Computed values

- monoclinic Ba3SrZn2As2Sb2 (Pm): HSE12s calculated band gap 0.97 eV
- tetragonal Cs2HgSiSe4 (I-42m): PBEsol+D3 (remark: doubtful) mean electron mass 0.52 electron masses
- cubic Ba2LaSbO6 (Fm-3m): HSE06 calculated smallest direct gap 5.812 eV
- hexagonal Fr6Se2IBr (P-6m2): r²SCAN (remark: without LO-TO splitting) top optical phonon 140 cm⁻¹
- w-BN (P6_3mc): HSE06+BSE binding energy of the lowest direct exciton 0.591 eV, energy of the lowest bright exciton 9.415 eV, refractive index at 589 nm with excitons 2.198 [experimental value: BN (hBN, P63/mmc): exciton binding energy 149 meV, or 0.149 eV (single crystal, optical absorption and cathodoluminescence); BN (zincblende, F-43m): refractive index 2.1 (300 K)]
- tetragonal AcSBr (P4/nmm), uniaxially strained by +2.4% along [001]: r²SCAN energy relative to the unstrained cell 4.300 meV/atom, uniaxial stress, positive in tension 1.774 GPa
- monoclinic TiVSi2C4 (Pm): PBEsol energy of formation 0.00 eV per atom
- monoclinic In10PN (P2/m): PBEsol density 7.084 g/cm³, mean distance to the nearest neighbour 2.776 Å, lattice constant a 6.272 Å, lattice constant b 3.639 Å, mean distance from the In site to its first shell of neighbours 3.268 Å